First-principles data

According to LDA, Ga5AlSb6 in Pm, monoclinic (remark: doubtful: the gap is so narrow that the bands may be inverted) has a hole effective mass mh* harmonically averaged over directions of 0.043 m_e.
According to PBEsol, the (10-10) AlCu surface in R-3m, rhombohedral (4.8 Å thick layer) has an E_vac − EF of 4.48 eV.
At the PBEsol level, the (001) ordered Mg0.5Zn0.5O surface in I41/amd, tetragonal (10.6 Å thick layer) shows a mean NN distance of 2.103 Å, a distance between the top and bottom atomic planes of the slab of 8.622 Å and a minimum atomic pair distance r_min of 2.080 Å.
At the PBE level, InGa2Al3N6 in Cm (remark: doubtful: it includes the strain energy of another functional's geometry) shows a heat of formation of -0.79 eV/atom.
According to r2SCAN, a neutral vacancy on the Ga sublattice (V_Ga) (site 1 of 2) in InGaAl2N4 in Cm, monoclinic (periodic cell with 32 atoms) has a net spin magnetisation per cell of 3 Bohr magnetons and a largest atomic spin magnetic moment of 0.538 Bohr magnetons.
According to HSE06@PBE, the (11-20) Li2NbBiO6 surface in R-3, rhombohedral (7.9 Å thick layer) has a calculated Eg (direct) of 2.423 eV.
According to HSE06@PBE, the (010) ordered Ge0.5Si0.5O2 surface in Cmmm, orthorhombic (9.2 Å thick layer) has a calculated energy gap of 3.89 eV.
According to LDA, the (100) t-hafnium(IV) oxide surface (8.8 Å thick layer) has a mean NN distance of 2.036 Å, a distance between the top and bottom atomic planes of the slab of 7.190 Å and a minimum atomic pair distance r_min of 1.990 Å.
In experiments on the (110) surface of GaAs (F-43m), the surface energy is 0.86 J/m² (zinc-blende, (110) face). At the MS2 level, the (110) surface of zinc-blende GaAs in F-43m (10.2 Å film) (remark: doubtful: it includes the strain energy of another functional's geometry) shows a specific surface energy of 0.71 J/m2.
At the PBEsol+D3 level, a (10-10) film of ZnTe (about 7 Å thick, with Se for the outermost Te) shows an EA of 3.65 eV.
At the PBE+D3(BJ) level, the (100) Li2Mg surface in Cmcm, orthorhombic (9.8 Å thick layer) shows an E_vac − EF of 3.70 eV.
According to r2SCAN, a neutral H interstitial (H_i) in Sr2TiTaO6 in P4/mmm, tetragonal (30-atom supercell, elemental reference states) has an E_f of 2.81 eV.